DFT results

compound, system, theory, remark, ΔE_rxn per atom removed (overall reaction) [eV]
chlorinated monoclinic HfO₂(1̄11) surface at a Cl coverage of 9.2 nm⁻², "reaction Hf* + 4 Cl* + 3 CH3SH(g) → Hf vacancy + HfCl(SCH3)3(g) + 3 HCl(g) at a top Hf atom (originally bonded to 4 O and 3 Cl), 1.31 nm² surface cell", ωB97M-V//r²SCAN+rVV10, r2SCAN+rVV10 missed its lab check on which materials etch; includes the strain of a crowded layer; may include a rearrangement of the surface, 3.90